Relaxed structures from a DFT study of Cu(P(CH3)3)(acac) adsorbed on Al-terminated θ-CuAl2(001) precovered with 5.5 CH3 per nm²

They can include metastable forms and reference structures, such as a clean host or a free molecule. Learned potentials proposed many of the starting structures, and made any amorphous part.

A slab (Al80C18Cu31H46O2P), relaxed in rev-vdW-DF2 with the first 60 atoms held:
178
Lattice="13.5152 0 0 0 13.5152 0 0 0 25" pbc="T T F"
Al 2.275 0.068 6
Al 5.474 0.428 6
Al 13.447 2.275 6
Al 3.131 2.635 6
Al 7.681 2.771 6
Al 10.88 3.131 6
Al 5.338 4.978 6
Al 8.537 5.338 6
Al 13.087 5.474 6
Al 2.771 5.834 6
Al 10.744 7.681 6
Al 0.428 8.041 6
Al 4.978 8.177 6
Al 8.177 8.537 6
Al 2.635 10.384 6
Al 5.834 10.744 6
Al 10.384 10.88 6
Al 0.068 11.24 6
Al 8.041 13.087 6
Al 11.24 13.447 6
Cu 0 0 7.218
Cu 9.461 1.352 7.218
Cu 5.406 2.703 7.218
Cu 1.352 4.055 7.218
Cu 10.812 5.406 7.218
Cu 6.758 6.758 7.218
Cu 2.703 8.109 7.218
Cu 12.164 9.461 7.218
Cu 8.109 10.812 7.218
Cu 4.055 12.164 7.218
Al 3.987 0.924 8.435
Al 7.186 1.284 8.435
Al 11.736 1.419 8.435
Al 1.419 1.779 8.435
Al 9.393 3.627 8.435
Al 12.591 3.987 8.435
Al 3.627 4.122 8.435
Al 6.826 4.482 8.435
Al 1.284 6.33 8.435
Al 4.482 6.69 8.435
Al 9.033 6.826 8.435
Al 12.232 7.186 8.435
Al 6.69 9.033 8.435
Al 9.889 9.393 8.435
Al 0.924 9.529 8.435
Al 4.122 9.889 8.435
Al 12.096 11.736 8.435
Al 1.779 12.096 8.435
Al 6.33 12.232 8.435
Al 9.529 12.591 8.435
Cu 0 0 9.653
Cu 9.461 1.352 9.653
Cu 5.406 2.703 9.653
Cu 1.352 4.055 9.653
Cu 10.812 5.406 9.653
Cu 6.758 6.758 9.653
Cu 2.703 8.109 9.653
Cu 12.164 9.461 9.653
Cu 8.109 10.812 9.653
Cu 4.055 12.164 9.653
Al 2.864 5.784 10.709
Al 11.222 13.326 10.671
Al 2.287 0.1 10.808
Al 7.669 2.78 10.819
Al 10.886 3.126 10.848
Al 8.538 5.299 10.809
Al 0.414 8.014 10.789
Al 5.039 8.224 10.791
Al 2.556 10.443 10.829
Al 5.877 10.799 10.822
Al 5.504 0.461 10.871
Al 13.482 2.247 10.917
Al 3.142 2.675 10.891
Al 5.425 4.944 10.873
Al 13.096 5.383 10.88
Al 10.646 7.678 10.862
Al 10.342 10.791 10.858
Al 7.998 13.094 10.877
Al 8.142 8.543 10.975
Al 0.026 11.246 10.984
Cu 9.415 1.387 12.073
Cu 10.865 5.337 12.125
Cu 6.771 6.738 12.125
Cu 2.721 8.143 12.057
Cu 4.1 12.191 12.068
Cu 5.408 2.769 12.166
Cu 1.319 3.955 12.206
Cu 12.101 9.499 12.189
Cu 8.095 10.804 12.202
Cu 0.067 13.494 12.165
Al 11.736 1.383 12.917
Al 4.421 6.498 12.949
Al 4.229 9.833 12.901
Al 9.796 12.647 12.905
Al 3.837 0.985 12.985
Al 12.356 7.152 12.953
Al 1.661 6.205 13.103
Al 8.996 6.566 13.188
Al 7.318 1.779 13.365
Al 9.467 3.586 13.381
Al 0.804 9.062 13.364
Al 1.992 12.365 13.366
Al 3.542 3.909 13.526
Al 6.752 4.593 13.508
Al 6.75 8.886 13.463
Al 6.126 11.688 13.466
Al 12.356 11.777 13.54
Al 1.309 1.768 13.568
Al 12.736 4.276 13.555
Al 10.07 10.061 13.58
O 11.92 2.711 14.192
H 10.084 0.811 15.037
C 10.672 2.933 15.019
Cu 0.332 7.047 14.955
C 9.507 6.944 15.062
H 10.502 7.413 15.124
O 12.835 5.084 15.207
C 7.11 1.444 15.316
C 2.322 11.896 15.289
C 6.593 8.613 15.445
H 3.385 11.634 15.389
C 6.09 11.925 15.445
C 0.846 1.76 15.522
C 3.401 3.757 15.52
C 6.531 4.874 15.493
H 9.601 5.943 15.509
C 12.614 11.845 15.527
H 6.045 1.412 15.589
C 9.967 10.044 15.575
H 1.714 11.052 15.64
H 7.598 0.531 15.675
H 0.047 1.033 15.72
C 10.385 1.616 15.729
H 5.859 5.708 15.744
H 8.806 7.53 15.659
H 6.794 7.579 15.749
H 5.551 8.845 15.707
H 7.559 2.302 15.838
H 2.35 3.879 15.815
H 3.06 9.106 15.752
H 13.451 12.486 15.822
H 5.562 12.832 15.761
H 0.501 2.739 15.887
H 3.769 2.807 15.937
H 7.521 5.104 15.921
H 3.756 7.471 15.901
H 9.103 9.489 15.948
H 5.56 11.059 15.868
H 9.876 11.085 15.919
H 7.103 11.934 15.875
H 2.121 12.757 15.946
H 6.15 3.971 15.986
H 3.987 4.574 15.962
H 7.224 9.29 16.037
H 10.874 9.614 16.026
H 12.773 10.845 15.957
H 11.697 12.255 15.976
H 1.734 1.471 16.107
C 10.897 3.962 16.051
C 11.86 4.899 16.154
H 11.284 1.291 16.281
C 3.168 8.242 16.422
H 9.57 1.744 16.452
P 1.531 7.545 16.824
H 10.157 3.941 16.856
H 11.943 6.903 16.913
C 11.902 5.865 17.292
H 3.7 8.55 17.335
H 0.63 9.748 17.337
H 2.526 5.422 17.48
H 12.787 5.702 17.923
H 11.008 5.768 17.922
C 0.792 8.825 17.91
C 2.017 6.234 18.015
H 13.338 8.481 18.294
H 1.142 5.817 18.528
H 2.7 6.659 18.767
H 1.461 9.042 18.756

A slab (Al80C18Cu31H46O2P), relaxed in rev-vdW-DF2 with the first 60 atoms held:
178
Lattice="13.5152 0 0 0 13.5152 0 0 0 25" pbc="T T F"
Al 2.275 0.068 6
Al 5.474 0.428 6
Al 13.447 2.275 6
Al 3.131 2.635 6
Al 7.681 2.771 6
Al 10.88 3.131 6
Al 5.338 4.978 6
Al 8.537 5.338 6
Al 13.087 5.474 6
Al 2.771 5.834 6
Al 10.744 7.681 6
Al 0.428 8.041 6
Al 4.978 8.177 6
Al 8.177 8.537 6
Al 2.635 10.384 6
Al 5.834 10.744 6
Al 10.384 10.88 6
Al 0.068 11.24 6
Al 8.041 13.087 6
Al 11.24 13.447 6
Cu 0 0 7.218
Cu 9.461 1.352 7.218
Cu 5.406 2.703 7.218
Cu 1.352 4.055 7.218
Cu 10.812 5.406 7.218
Cu 6.758 6.758 7.218
Cu 2.703 8.109 7.218
Cu 12.164 9.461 7.218
Cu 8.109 10.812 7.218
Cu 4.055 12.164 7.218
Al 3.987 0.924 8.435
Al 7.186 1.284 8.435
Al 11.736 1.419 8.435
Al 1.419 1.779 8.435
Al 9.393 3.627 8.435
Al 12.591 3.987 8.435
Al 3.627 4.122 8.435
Al 6.826 4.482 8.435
Al 1.284 6.33 8.435
Al 4.482 6.69 8.435
Al 9.033 6.826 8.435
Al 12.232 7.186 8.435
Al 6.69 9.033 8.435
Al 9.889 9.393 8.435
Al 0.924 9.529 8.435
Al 4.122 9.889 8.435
Al 12.096 11.736 8.435
Al 1.779 12.096 8.435
Al 6.33 12.232 8.435
Al 9.529 12.591 8.435
Cu 0 0 9.653
Cu 9.461 1.352 9.653
Cu 5.406 2.703 9.653
Cu 1.352 4.055 9.653
Cu 10.812 5.406 9.653
Cu 6.758 6.758 9.653
Cu 2.703 8.109 9.653
Cu 12.164 9.461 9.653
Cu 8.109 10.812 9.653
Cu 4.055 12.164 9.653
Al 11.23 13.351 10.694
Al 2.261 0.064 10.835
Al 3.116 2.655 10.818
Al 7.701 2.794 10.779
Al 5.305 5.011 10.846
Al 8.565 5.38 10.835
Al 0.439 8.046 10.823
Al 5.017 8.175 10.788
Al 2.586 10.423 10.782
Al 5.866 10.724 10.784
Al 10.375 10.819 10.803
Al 5.532 0.413 10.853
Al 13.505 2.267 10.923
Al 10.902 3.135 10.861
Al 13.062 5.408 10.942
Al 2.817 5.805 10.85
Al 10.687 7.709 10.855
Al 8.173 8.549 10.941
Al 0.051 11.283 10.881
Al 8.023 13.068 10.91
Cu 9.431 1.342 12.09
Cu 5.395 2.7 12.087
Cu 2.775 8.141 12.078
Cu 12.19 9.544 12.114
Cu 8.155 10.785 12.149
Cu 4.055 12.169 12.057
Cu 1.335 4.039 12.234
Cu 10.808 5.398 12.21
Cu 6.807 6.8 12.168
Cu 0.099 13.499 12.19
Al 3.803 0.936 12.917
Al 11.774 1.392 12.897
Al 6.956 4.406 12.91
Al 4.314 9.902 12.932
Al 9.842 12.571 12.935
Al 1.365 6.418 13.042
Al 12.292 7.278 13.03
Al 1.026 9.667 13.054
Al 6.268 12.047 13.194
Al 7.294 1.698 13.385
Al 9.531 3.474 13.399
Al 4.685 7.214 13.376
Al 10.137 9.923 13.444
Al 3.493 3.586 13.451
Al 6.922 9.046 13.516
Al 12.449 11.729 13.548
Al 1.978 12.209 13.52
Al 1.292 1.781 13.563
Al 12.703 4.309 13.586
Al 8.859 6.213 13.558
O 11.939 2.692 14.197
H 10.166 0.692 14.991
C 10.686 2.834 15.047
Cu 0.175 6.989 15.075
C 6.182 12.362 15.158
O 12.746 5.066 15.26
C 4.559 6.814 15.317
C 10.365 9.319 15.331
C 7.114 1.85 15.381
C 3.753 3.706 15.428
C 2.542 12.493 15.436
H 5.604 13.255 15.428
C 0.92 1.93 15.532
C 8.576 6.077 15.543
H 9.902 8.344 15.522
C 7.14 9.211 15.506
H 11.45 9.227 15.499
H 6.045 1.918 15.633
H 5.337 6.111 15.646
H 3.579 6.392 15.574
H 5.654 11.489 15.571
C 12.578 11.824 15.553
H 7.172 12.416 15.633
H 3.086 13.437 15.585
C 10.439 1.485 15.707
H 7.589 2.788 15.715
H 4.724 4.136 15.704
H 7.699 10.127 15.74
H 3.244 11.681 15.685
H 0.071 1.296 15.825
H 3.721 2.675 15.812
H 0.679 2.965 15.821
H 8.674 5.019 15.823
H 7.546 6.389 15.766
H 7.551 1.02 15.947
H 2.952 4.271 15.928
H 4.703 7.749 15.876
H 2.959 8.947 15.877
H 13.063 12.763 15.857
H 7.64 8.374 16.003
H 6.138 9.316 15.951
H 13.153 10.993 15.987
H 11.567 11.805 15.987
H 1.799 1.613 16.11
C 10.89 3.825 16.115
H 9.95 10.038 16.053
C 11.799 4.809 16.218
H 9.265 6.647 16.182
H 1.659 10.117 16.176
H 1.709 12.471 16.154
H 11.34 1.166 16.26
H 9.613 1.57 16.425
C 2.209 9.273 16.609
H 10.181 3.735 16.941
P 1.028 7.925 16.948
H 11.668 6.784 17.027
C 11.817 5.746 17.377
H 2.851 6.414 17.536
H 2.709 9.606 17.533
H 12.754 9.466 17.586
H 12.781 5.704 17.908
H 11.018 5.505 18.09
C 1.978 6.818 18.065
C 13.399 8.758 18.124
H 1.355 5.977 18.396
H 12.764 8.023 18.633
H 2.324 7.382 18.945
H 0.471 9.307 18.875

A slab (Al80C18Cu31H46O2P), relaxed in rev-vdW-DF2 with the first 60 atoms held:
178
Lattice="13.5152 0 0 0 13.5152 0 0 0 25" pbc="T T F"
Al 2.275 0.068 6
Al 5.474 0.428 6
Al 13.447 2.275 6
Al 3.131 2.635 6
Al 7.681 2.771 6
Al 10.88 3.131 6
Al 5.338 4.978 6
Al 8.537 5.338 6
Al 13.087 5.474 6
Al 2.771 5.834 6
Al 10.744 7.681 6
Al 0.428 8.041 6
Al 4.978 8.177 6
Al 8.177 8.537 6
Al 2.635 10.384 6
Al 5.834 10.744 6
Al 10.384 10.88 6
Al 0.068 11.24 6
Al 8.041 13.087 6
Al 11.24 13.447 6
Cu 0 0 7.218
Cu 9.461 1.352 7.218
Cu 5.406 2.703 7.218
Cu 1.352 4.055 7.218
Cu 10.812 5.406 7.218
Cu 6.758 6.758 7.218
Cu 2.703 8.109 7.218
Cu 12.164 9.461 7.218
Cu 8.109 10.812 7.218
Cu 4.055 12.164 7.218
Al 3.987 0.924 8.435
Al 7.186 1.284 8.435
Al 11.736 1.419 8.435
Al 1.419 1.779 8.435
Al 9.393 3.627 8.435
Al 12.591 3.987 8.435
Al 3.627 4.122 8.435
Al 6.826 4.482 8.435
Al 1.284 6.33 8.435
Al 4.482 6.69 8.435
Al 9.033 6.826 8.435
Al 12.232 7.186 8.435
Al 6.69 9.033 8.435
Al 9.889 9.393 8.435
Al 0.924 9.529 8.435
Al 4.122 9.889 8.435
Al 12.096 11.736 8.435
Al 1.779 12.096 8.435
Al 6.33 12.232 8.435
Al 9.529 12.591 8.435
Cu 0 0 9.653
Cu 9.461 1.352 9.653
Cu 5.406 2.703 9.653
Cu 1.352 4.055 9.653
Cu 10.812 5.406 9.653
Cu 6.758 6.758 9.653
Cu 2.703 8.109 9.653
Cu 12.164 9.461 9.653
Cu 8.109 10.812 9.653
Cu 4.055 12.164 9.653
Al 2.541 10.441 10.73
Al 11.223 13.339 10.663
Al 5.501 0.451 10.84
Al 3.105 2.638 10.795
Al 7.686 2.849 10.83
Al 8.552 5.362 10.842
Al 0.416 8.054 10.848
Al 4.995 8.162 10.784
Al 8.237 8.503 10.811
Al 5.855 10.77 10.818
Al 10.36 10.794 10.832
Al 8 13.094 10.838
Al 2.265 0.051 10.875
Al 13.475 2.256 10.906
Al 10.878 3.141 10.851
Al 13.053 5.422 10.914
Al 2.841 5.769 10.873
Al 10.723 7.682 10.857
Al 0.01 11.286 10.906
Al 5.362 4.963 10.956
Cu 9.445 1.349 12.03
Cu 5.394 2.731 12.11
Cu 2.737 8.09 12.074
Cu 8.127 10.833 12.148
Cu 4.122 12.204 12.121
Cu 1.268 4.026 12.193
Cu 10.817 5.376 12.165
Cu 6.765 6.679 12.161
Cu 12.151 9.545 12.181
Cu 0.097 13.508 12.197
Al 3.79 1.001 12.942
Al 11.748 1.374 12.901
Al 6.662 9.009 12.925
Al 4.073 9.906 12.939
Al 9.829 12.617 12.885
Al 1.293 6.399 13.034
Al 1.05 9.724 13.037
Al 7.188 1.28 13.059
Al 12.229 7.271 13.074
Al 9.399 3.475 13.325
Al 3.455 3.711 13.377
Al 8.873 6.22 13.435
Al 4.646 7.164 13.418
Al 6.73 4.379 13.472
Al 10.101 10.026 13.52
Al 1.274 1.818 13.564
Al 12.651 4.286 13.583
Al 6.143 11.613 13.563
Al 12.42 11.773 13.558
Al 1.997 12.262 13.556
O 11.854 2.683 14.193
H 10.082 0.699 14.977
C 7.006 0.89 15.001
C 10.567 2.846 14.974
Cu 0.114 6.981 15.098
H 5.961 0.743 15.313
C 3.301 4.152 15.32
O 12.69 5.025 15.268
C 8.883 6.764 15.344
H 7.612 0.054 15.372
C 4.525 7.314 15.408
H 7.364 1.806 15.493
C 0.853 1.871 15.527
C 6.584 4.248 15.482
H 2.275 4.5 15.521
C 9.781 9.891 15.484
C 2.616 12.546 15.459
H 9.812 7.262 15.644
H 8.035 7.425 15.581
C 6.171 11.42 15.559
C 12.552 11.751 15.56
H 3.265 13.43 15.555
C 10.298 1.523 15.677
H 4.01 4.905 15.674
H 3.512 7.048 15.735
H 4.719 8.36 15.693
H 8.794 9.472 15.715
H 3.227 11.668 15.724
H 0.092 1.117 15.778
H 5.825 3.525 15.807
H 5.766 10.43 15.823
H 0.478 2.852 15.854
H 3.468 3.231 15.901
H 7.562 3.902 15.857
H 8.781 5.848 15.943
H 5.246 6.689 15.949
H 12.541 10.714 15.927
H 9.819 10.914 15.889
H 7.204 11.464 15.937
H 13.449 12.251 15.945
C 10.721 3.878 16.012
H 6.385 5.21 15.972
H 2.711 9.184 16.006
H 10.545 9.292 16.003
H 11.672 12.262 15.984
H 1.764 1.645 16.101
H 5.576 12.182 16.08
C 11.677 4.812 16.167
H 1.817 12.647 16.206
H 11.171 1.244 16.294
H 9.426 1.62 16.34
H 1.307 10.234 16.296
C 1.917 9.427 16.721
H 9.953 3.838 16.789
H 11.604 6.783 16.993
P 0.841 7.978 17
C 11.685 5.737 17.335
H 2.698 6.487 17.567
H 12.462 9.38 17.664
H 2.364 9.771 17.666
H 12.624 5.638 17.904
H 10.844 5.53 18.01
C 1.838 6.902 18.107
C 13.151 8.703 18.187
H 1.223 6.064 18.463
H 12.568 7.92 18.685
H 0.186 9.28 18.947
H 2.198 7.48 18.972

A slab (Al80C18Cu31H46O2P), relaxed in rev-vdW-DF2 with the first 60 atoms held:
178
Lattice="13.5152 0 0 0 13.5152 0 0 0 25" pbc="T T F"
Al 2.275 0.068 6
Al 5.474 0.428 6
Al 13.447 2.275 6
Al 3.131 2.635 6
Al 7.681 2.771 6
Al 10.88 3.131 6
Al 5.338 4.978 6
Al 8.537 5.338 6
Al 13.087 5.474 6
Al 2.771 5.834 6
Al 10.744 7.681 6
Al 0.428 8.041 6
Al 4.978 8.177 6
Al 8.177 8.537 6
Al 2.635 10.384 6
Al 5.834 10.744 6
Al 10.384 10.88 6
Al 0.068 11.24 6
Al 8.041 13.087 6
Al 11.24 13.447 6
Cu 0 0 7.218
Cu 9.461 1.352 7.218
Cu 5.406 2.703 7.218
Cu 1.352 4.055 7.218
Cu 10.812 5.406 7.218
Cu 6.758 6.758 7.218
Cu 2.703 8.109 7.218
Cu 12.164 9.461 7.218
Cu 8.109 10.812 7.218
Cu 4.055 12.164 7.218
Al 3.987 0.924 8.435
Al 7.186 1.284 8.435
Al 11.736 1.419 8.435
Al 1.419 1.779 8.435
Al 9.393 3.627 8.435
Al 12.591 3.987 8.435
Al 3.627 4.122 8.435
Al 6.826 4.482 8.435
Al 1.284 6.33 8.435
Al 4.482 6.69 8.435
Al 9.033 6.826 8.435
Al 12.232 7.186 8.435
Al 6.69 9.033 8.435
Al 9.889 9.393 8.435
Al 0.924 9.529 8.435
Al 4.122 9.889 8.435
Al 12.096 11.736 8.435
Al 1.779 12.096 8.435
Al 6.33 12.232 8.435
Al 9.529 12.591 8.435
Cu 0 0 9.653
Cu 9.461 1.352 9.653
Cu 5.406 2.703 9.653
Cu 1.352 4.055 9.653
Cu 10.812 5.406 9.653
Cu 6.758 6.758 9.653
Cu 2.703 8.109 9.653
Cu 12.164 9.461 9.653
Cu 8.109 10.812 9.653
Cu 4.055 12.164 9.653
Al 10.656 7.731 10.74
Al 5.031 8.234 10.719
Al 5.459 0.422 10.798
Al 10.925 3.113 10.785
Al 5.386 4.945 10.839
Al 2.874 5.777 10.754
Al 0.426 8.077 10.798
Al 0.052 11.255 10.838
Al 8.044 13.04 10.808
Al 11.224 13.318 10.805
Al 13.488 2.271 10.852
Al 7.687 2.775 10.891
Al 8.55 5.301 10.875
Al 13.094 5.468 10.854
Al 8.114 8.571 10.893
Al 2.601 10.436 10.878
Al 5.874 10.801 10.851
Al 2.299 0.071 10.986
Al 3.122 2.625 11.009
Al 10.309 10.855 11.017
Cu 9.466 1.228 12.118
Cu 5.386 2.707 12.137
Cu 10.878 5.393 12.101
Cu 6.803 6.742 12.074
Cu 2.753 8.178 12.062
Cu 12.104 9.53 12.089
Cu 4.097 12.144 12.142
Cu 0.027 13.483 12.145
Cu 1.32 4.052 12.171
Cu 8.065 10.727 12.256
Al 7.069 1.028 12.928
Al 11.781 1.536 12.896
Al 1.394 6.387 12.919
Al 4.514 6.658 12.949
Al 4.445 9.729 12.938
Al 9.145 6.951 12.962
Al 12.232 7.273 12.981
Al 9.507 3.561 13.12
Al 6.661 4.538 13.237
Al 1.333 1.801 13.296
Al 0.844 9.306 13.261
Al 4.29 0.806 13.4
Al 3.594 4.093 13.405
Al 12.604 11.557 13.429
Al 1.913 12.051 13.385
Al 9.986 9.47 13.513
Al 8.918 12.665 13.52
Al 12.753 4.402 13.55
Al 6.952 8.759 13.599
Al 6.153 11.888 13.609
O 11.866 2.875 14.206
C 10.553 3.2 14.895
Cu 0.315 7.239 14.906
H 10.059 1.102 15.023
C 7.106 4.428 15.188
O 12.828 5.223 15.199
C 1.036 1.823 15.284
C 12.32 12.101 15.325
C 4.522 1.106 15.378
C 3.296 4.372 15.376
H 8.069 4.894 15.444
H 2.687 5.293 15.418
C 2.217 12.053 15.371
H 11.878 13.107 15.36
H 0.256 1.089 15.535
H 7.101 3.387 15.55
C 10.39 9.316 15.479
C 8.968 12.544 15.52
H 5.598 1.041 15.603
H 4.196 2.118 15.643
H 0.687 2.817 15.604
C 7.075 8.323 15.559
H 11.485 9.246 15.595
C 5.909 11.514 15.571
H 3.286 11.931 15.585
C 10.16 1.972 15.683
H 6.323 4.984 15.729
H 7.43 7.29 15.699
H 3.056 9.308 15.68
C 10.691 4.341 15.819
H 9.949 8.37 15.829
H 4.955 11.007 15.773
H 1.682 11.196 15.804
H 8.599 11.554 15.81
H 13.312 12.176 15.791
H 1.942 1.577 15.853
H 2.747 3.59 15.913
H 4.245 4.567 15.901
H 11.702 11.423 15.923
H 1.87 12.962 15.878
H 8.272 13.292 15.929
H 3.993 0.384 16.012
C 11.714 5.201 15.995
H 3.739 7.697 16.008
H 6.072 8.405 16.006
H 6.703 10.862 15.952
H 9.947 12.693 15.986
H 7.746 8.989 16.118
H 10.025 10.121 16.13
H 9.184 2.127 16.169
H 5.931 12.447 16.151
C 3.119 8.504 16.426
H 10.908 1.748 16.464
H 9.862 4.427 16.526
H 11.902 7.225 16.699
P 1.453 7.84 16.778
C 11.714 6.212 17.096
H 0.39 10.016 17.077
H 3.593 8.892 17.341
H 2.398 5.763 17.626
H 10.751 6.225 17.622
C 0.633 9.172 17.737
H 12.505 5.984 17.828
C 1.838 6.596 18.073
H 13.209 8.789 18.161
H 0.916 6.199 18.515
H 1.284 9.523 18.551
H 2.445 7.061 18.865

A slab (Al80C18Cu31H46O2P), relaxed in rev-vdW-DF2 with the first 60 atoms held:
178
Lattice="13.5152 0 0 0 13.5152 0 0 0 25" pbc="T T F"
Al 2.275 0.068 6
Al 5.474 0.428 6
Al 13.447 2.275 6
Al 3.131 2.635 6
Al 7.681 2.771 6
Al 10.88 3.131 6
Al 5.338 4.978 6
Al 8.537 5.338 6
Al 13.087 5.474 6
Al 2.771 5.834 6
Al 10.744 7.681 6
Al 0.428 8.041 6
Al 4.978 8.177 6
Al 8.177 8.537 6
Al 2.635 10.384 6
Al 5.834 10.744 6
Al 10.384 10.88 6
Al 0.068 11.24 6
Al 8.041 13.087 6
Al 11.24 13.447 6
Cu 0 0 7.218
Cu 9.461 1.352 7.218
Cu 5.406 2.703 7.218
Cu 1.352 4.055 7.218
Cu 10.812 5.406 7.218
Cu 6.758 6.758 7.218
Cu 2.703 8.109 7.218
Cu 12.164 9.461 7.218
Cu 8.109 10.812 7.218
Cu 4.055 12.164 7.218
Al 3.987 0.924 8.435
Al 7.186 1.284 8.435
Al 11.736 1.419 8.435
Al 1.419 1.779 8.435
Al 9.393 3.627 8.435
Al 12.591 3.987 8.435
Al 3.627 4.122 8.435
Al 6.826 4.482 8.435
Al 1.284 6.33 8.435
Al 4.482 6.69 8.435
Al 9.033 6.826 8.435
Al 12.232 7.186 8.435
Al 6.69 9.033 8.435
Al 9.889 9.393 8.435
Al 0.924 9.529 8.435
Al 4.122 9.889 8.435
Al 12.096 11.736 8.435
Al 1.779 12.096 8.435
Al 6.33 12.232 8.435
Al 9.529 12.591 8.435
Cu 0 0 9.653
Cu 9.461 1.352 9.653
Cu 5.406 2.703 9.653
Cu 1.352 4.055 9.653
Cu 10.812 5.406 9.653
Cu 6.758 6.758 9.653
Cu 2.703 8.109 9.653
Cu 12.164 9.461 9.653
Cu 8.109 10.812 9.653
Cu 4.055 12.164 9.653
Al 2.864 5.784 10.708
Al 11.221 13.325 10.67
Al 2.288 0.1 10.807
Al 7.669 2.78 10.819
Al 10.885 3.126 10.849
Al 8.538 5.3 10.807
Al 0.414 8.013 10.789
Al 5.039 8.223 10.791
Al 2.556 10.443 10.829
Al 5.877 10.799 10.821
Al 5.504 0.463 10.872
Al 13.481 2.246 10.917
Al 3.141 2.675 10.891
Al 5.425 4.944 10.872
Al 13.094 5.381 10.881
Al 10.645 7.678 10.862
Al 10.342 10.79 10.858
Al 7.997 13.094 10.877
Al 8.141 8.542 10.976
Al 0.026 11.245 10.984
Cu 9.414 1.386 12.073
Cu 10.863 5.336 12.126
Cu 6.771 6.736 12.126
Cu 2.72 8.144 12.057
Cu 4.102 12.192 12.067
Cu 5.405 2.771 12.168
Cu 1.317 3.953 12.207
Cu 12.101 9.498 12.189
Cu 8.096 10.802 12.202
Cu 0.067 13.492 12.165
Al 11.734 1.38 12.917
Al 4.419 6.496 12.947
Al 4.231 9.833 12.899
Al 9.796 12.645 12.905
Al 3.836 0.986 12.986
Al 12.351 7.15 12.954
Al 1.656 6.205 13.099
Al 8.991 6.553 13.196
Al 7.314 1.775 13.363
Al 9.463 3.585 13.381
Al 0.801 9.054 13.368
Al 1.994 12.367 13.364
Al 3.537 3.91 13.531
Al 6.747 4.591 13.511
Al 6.75 8.885 13.462
Al 6.127 11.687 13.466
Al 12.356 11.776 13.539
Al 1.307 1.766 13.568
Al 12.733 4.273 13.554
Al 10.071 10.059 13.58
O 11.917 2.707 14.192
H 10.079 0.808 15.036
C 10.668 2.93 15.017
Cu 0.327 7.04 14.957
C 9.501 6.94 15.069
H 10.504 7.392 15.13
O 12.832 5.08 15.207
C 7.105 1.441 15.314
C 2.327 11.88 15.282
C 6.589 8.606 15.444
H 3.392 11.622 15.379
C 6.093 11.919 15.446
C 0.844 1.75 15.523
C 3.379 3.774 15.524
C 6.517 4.864 15.496
H 9.575 5.943 15.528
C 12.616 11.84 15.526
H 6.039 1.407 15.585
C 9.966 10.042 15.575
H 1.726 11.025 15.621
H 7.594 0.529 15.674
H 0.047 1.019 15.717
C 10.379 1.613 15.727
H 5.854 5.704 15.748
H 8.809 7.544 15.657
H 6.793 7.571 15.744
H 5.546 8.833 15.703
H 3.102 9.021 15.707
H 7.551 2.3 15.836
H 2.323 3.891 15.806
H 13.464 12.464 15.823
H 5.562 12.825 15.764
H 0.494 2.725 15.893
H 7.507 5.079 15.932
H 3.764 7.382 15.932
H 9.089 9.506 15.946
H 5.565 11.052 15.867
H 9.897 11.085 15.919
H 7.106 11.931 15.875
H 3.748 2.83 15.955
H 6.122 3.962 15.982
C 10.893 3.959 16.05
H 3.954 4.598 15.968
H 7.216 9.283 16.04
H 10.863 9.592 16.026
H 12.753 10.837 15.957
H 11.706 12.268 15.975
H 2.12 12.73 15.95
H 1.732 1.461 16.106
C 11.856 4.895 16.153
H 11.278 1.289 16.28
H 9.564 1.742 16.45
C 3.186 8.184 16.414
P 1.529 7.539 16.825
H 10.153 3.938 16.854
H 11.954 6.895 16.922
C 11.902 5.855 17.296
H 3.714 8.518 17.32
H 0.698 9.78 17.29
H 2.396 5.372 17.538
H 12.785 5.679 17.927
H 11.006 5.762 17.923
C 0.822 8.862 17.88
C 1.974 6.245 18.053
H 13.351 8.557 18.258
H 1.094 5.924 18.623
H 1.488 9.07 18.732
H 2.72 6.649 18.753
